Simulation summary

SnB4S7 in Pmn2_1, no. 31 was studied in r²SCAN with spin–orbit coupling, where its magnitude of the valence-band spin splitting equals 1 meV, its valence-band spin-splitting constant equals 0.09 eV Å and its SOC-induced conduction-band spin splitting equals 0.00 meV. TbCu(SO4)(OH)3 in Pnma, no. 62 was studied in r²SCAN, where its dNN(H–O) equals 0.97 angstrom, its dNN(S–O) equals 1.47 angstrom, its dNN(Cu–O) equals 1.95 angstrom and its dNN(Tb–O) equals 2.31 angstrom. CrF4 in C2/c was studied in r²SCAN+U+rVV10, where its magnetization M equals 0.00 Bohr magnetons per atom. Sr3CaI8 in R-3m, no. 166 was studied in r²SCAN+rVV10 shifted to the HSE06 gap, where its E_onset (direct absorption, α = 1/μm) equals 5.21 eV, its theoretical offset of the absorption onset above the band gap equals 0.71 eV, its E_onset (direct absorption, α = 10/μm) equals 5.43 eV, its coefficient of direct absorption for 589 nm light equals 0.00 per μm and its ideal solar cell efficiency for a 0.5 μm thick absorber with direct absorption only equals 0.0 %. Within r²SCAN, pyrochlore Tl2Pt2O7 is found to have an elastic constant C11 of 322 GPa, an elastic constant C12 of 137 GPa and an elastic constant C44 of 94.1 GPa. CuAgAl in P2_1/m, no. 11 was studied in r²SCAN, where its mean atomic volume equals 14.5 Å³ per atom. Zr4AsN2S in P-6m2, no. 187 was studied in r²SCAN, where its (ρλ)_max (worst transport axis) equals 25.5 ×10⁻¹⁶ Ω m². MgNi2Fe3Sb(PO4)6 in P1, no. 1 was studied in r²SCAN+U, where its theoretical Eg (direct) equals 1.10 eV and its theoretical band gap with SOC equals 1.09 eV. SrAu5Zn in I-4m2 was studied in r²SCAN, where its mean atomic volume equals 19.6 Å³ per atom. Within r²SCAN, Y2HfZrAs4 in P2/m is found to have an electron occupation of the 4p subshell per arsenic atom of 3.9 and a normalized first moment of the occupied As 4p projected density of states about EF of -3.60 eV. Within r²SCAN, Pd12Cu3Ga in P4/mmm, no. 123 is found to have a (ρλ)_max (worst transport axis) of 8.54 ×10⁻¹⁶ Ω m². Within r²SCAN, FePd8Au3 in P-1, no. 2 is found to have a magnetization M of 0.43 Bohr magnetons per atom. Within r²SCAN, Sc3MnCu2 in P4/mmm is found to have a mean atomic volume of 17.8 Å³ per atom. K2BaBr6 in P-1, no. 2 was studied in r²SCAN+rVV10, where its abs(CQ) for Ba equals 50.2 MHz and its highest Ba NQR frequency equals 26.5 MHz. K2B6H6 in Fm-3m, no. 225 was studied in r²SCAN, where its electron occupation of the 3p subshell per potassium atom equals 6.0, its K 3p-band center vs. VBM (occupied states) equals -12.31 eV, its electron occupation of the 2p subshell per boron atom equals 2.6, its B 2p-band center vs. VBM (occupied states) equals -2.30 eV, its electron occupation of the 1s subshell per hydrogen atom equals 1.0 and its H 1s-band center vs. VBM (occupied states) equals -3.70 eV. La2Ni4PdGa3 in P-4m2, no. 115 was studied in r²SCAN, where its electron occupation of the 4d subshell per palladium atom equals 9.3, its normalized first moment of the occupied Pd 4d projected density of states about EF equals -3.21 eV, its electron occupation of the 4s subshell per gallium atom equals 1.3, its normalized first moment of the occupied Ga 4s projected density of states about EF equals -6.74 eV, its electron occupation of the 4p subshell per gallium atom equals 2.3 and its normalized first moment of the occupied Ga 4p projected density of states about EF equals -2.75 eV.